Calculated properties

Calculations on tetragonal NiAlS2(110) (space group I-42d, #122) (5.5 Å thick film) with DFT-HSE06 yield an ionisation energy of 5.82 eV. Calculations on MoAl5 (space group R-3c) with optB88-vdW yield a density of states within about 0.4 eV of the Fermi energy of 0.255 states/eV per atom. Calculations on a neutral Ge-on-Si antisite (site 2 of 2) in Pt2Pd4GeSi2 (space group P1) (27-atom cell, from the pure elements) with DFT-r2SCAN yield a formation enthalpy of 0.81 eV. With DFT (LDA), we obtain for indium incorporated on the germanium sublattice in tetragonal Sr2Ir2GaGe (space group P4mm, #99) (1/4 substitution) (remark: doubtful: it includes the strain energy of another functional's geometry) an energy of substitution of 1.04 eV. With BEEF-vdW, we obtain for a slab cut parallel to the (101) plane of PtSi (slab thickness of about 8 Å) a density of states within about 0.2 eV of the Fermi energy of 0.459 states/eV per atom. With optB86b-vdW, we obtain for arsenic incorporated on the silicon sublattice in tetragonal Pt5AgSi (space group P4/mmm, #123) (1/4 substitution) a density of states within about 0.4 eV of the Fermi energy of 0.729 states/eV per atom. With DFT (LDA), we obtain for lithium incorporated on the magnesium sublattice in monoclinic Mg2C3 (space group C2/m, #12) (1/24 substitution) (remark: doubtful: it includes the strain energy of another functional's geometry) an energy of substitution of 0.83 eV. With DFT-HSE06, we obtain for rubidium incorporated on the cesium sublattice (5-fold site) in triclinic Cs3MnO3 (space group P1, #1) (1/12 substitution) a theoretical maximum gap around the Fermi energy of 3.012 eV, a theoretical HOMO-LUMO gap of 3.012 eV, a net magnetic moment of the simulation cell (spin only) of 0.000 μ_B and a maximum site-projected spin moment of 3.296 μ_B. Calculations on tetragonal NaLiBeGeSe4 (space group I-4, #82) with MACE-MPA-0+D3(BJ) (machine-learned potential) (remark: doubtful: the cell and its end members may not have kept one structure) yield an enthalpy of mixing ΔH_mix from the I-4 end members Na2BeGeSe4 and Li2BeGeSe4 of 11.56 meV per atom. Calculations on orthorhombic HfSi2C3(100) (space group Imm2, #44) (6.4 Å thick film) with DFT-r2SCAN yield a specific surface energy of 2.10 J/m2. With HISS, we obtain for a free-standing 2D crystal of rhombohedral ZrS2 (space group R-3m, #166) (2-layer) an electron affinity of 5.21 eV. With DFT-r2SCAN, we obtain for orthorhombic Ta2Al3 (space group Fdd2, #43) a density of states within about 0.2 eV of the Fermi energy of 0.545 states/eV per atom. Calculations on tetragonal B4CO4 (space group I-4, #82) with MVS yield a direction-averaged hole mass mh (harmonic mean) of 1.836 m₀. Calculations on orthorhombic TlGeI3(010) (space group Pnma, #62) (8.6 Å thick film) with DFT-PBEsol yield an ionisation energy of 5.61 eV. Calculations on AgAuC2N2S2 (space group Cc) with AM05 yield a theoretical energy band gap of 2.37 eV. Calculations on a neutral radium monovacancy in a sheet of RaGa2Br6 (periodic cell with 36 atoms) with HISS yield an electron affinity of 6.51 eV. With r²SCAN+rVV10, we obtain for Pt substituting for Mn in Ca2MnSbO6 (space group P21/m) (1 in 4) (remark: not the ground state) a net magnetic moment of the simulation cell (spin only) of 13 μ_B and a maximum site-projected spin moment of 3.776 μ_B. Calculations on neutral antisite gallium on the molybdenum sublattice in tetragonal MoNi9Ga2 (space group P4/mmm, #123) (48-atom supercell, referenced to the pure elements) with DFT-HSE06 (remark: doubtful: it includes the strain energy of another functional's geometry) yield a formation enthalpy of -1.48 eV. With vdW-DF3-opt2, we obtain for trigonal WMoS2Te2 (space group P-3m1, #164) a ΔEf of -0.54 eV per atom. Calculations on neutral antisite niobium on the titanium sublattice in tetragonal TiNb2Pt (space group P42/mmc, #131) (periodic cell with 32 atoms) with DFT-HSE06 yield a density of states within about 0.4 eV of the Fermi energy of 0.596 states/eV per atom. With MACE-MPA-0 (machine-learned potential), we obtain for monoclinic La2In2Zn2TeSe5 (space group Pm, #6) a G_VRH of 12.32 GPa, a Young's modulus (Voigt–Reuss–Hill average) of 30.38 GPa, a Γ-point frequency of the computational cell's topmost phonon branch of 194.7 cm^-1, an enthalpy of mixing ΔH_mix from the P21/m end members LaInZnTe3 and LaInZnSe3 of 8.569 meV per atom, a Poisson's ratio (Hill) of 0.233 and a longitudinal wave velocity of the polycrystalline aggregate of 2.664 km/s. With r²SCAN+rVV10, we obtain for tetragonal BaLaCo2O5 (space group P4/mmm, #123) a density of states within about 0.4 eV of the Fermi energy of 0.519 states/eV per atom, a spin polarisation of the electronic states near the Fermi level of -70.76 % and a maximum site-projected spin moment of 2.398 μ_B. Calculations on monoclinic La3NTeSe(010) (space group P21/m, #11) (8.4 Å thick film) with SCAN+rVV10 yield a density of states within about 0.2 eV of the Fermi energy of 0.707 states/eV per atom. Calculations on aluminum incorporated on the silicon sublattice in beta-ZrSi (1/12 substitution) with DFT-HSE06 yield a density of states within about 0.4 eV of the Fermi energy of 0.243 states/eV per atom. With DFT-r2SCAN, we obtain for the (100) surface of VMoRu (space group P4/nmm) (4.5 Å film) (remark: doubtful) a specific surface energy of 3.17 J/m2. With MS-PBEl, we obtain for cadmium incorporated on the indium sublattice in CsCl-type RhIn (1/16 substitution) a density of states within about 0.4 eV of the Fermi energy of 0.465 states/eV per atom. Calculations on monoclinic Cu2InSeS2 (space group Cc, #9) with DFT-r2SCAN yield a density of states within about 0.4 eV of the Fermi energy of 0.474 states/eV per atom. With DFT-PBEsol, we obtain for monoclinic Hf3CoGa3(001) (space group C2/m, #12) (12.4 Å thick film) a specific surface energy of 2.17 J/m2. With DFT-HSE06, we obtain for a neutral Te interstitial in Mg4Zn4S5Te3 (space group P3m1) (64-atom cell) a theoretical maximum gap around the Fermi energy of 1.233 eV and a theoretical HOMO-LUMO gap of 1.233 eV. Calculations on silicon incorporated on the arsenic sublattice in tetragonal Pd7CuAs2 (space group I4/mmm, #139) (1/6 substitution) with DFT-r2SCAN yield an a-axis lattice constant of 3.979 angstrom, a unit cell dimension c of 19.64 angstrom, an average nearest-neighbor distance at the 8-coordinate dopant site of 2.447 angstrom and a change in average atomic volume of -0.908 %. Calculations on hexagonal BaGa5 (space group P6/mmm, #191) with DFT-r2SCAN yield a ΔEf of -0.29 eV per atom. With DFT-r2SCAN, we obtain for monoclinic Nb2Te3(100) (space group C2/m, #12) (12.4 Å thick film) (remark: doubtful: this method may have relaxed the cell to another structure than the given one) a specific surface energy of 0.05 J/m2.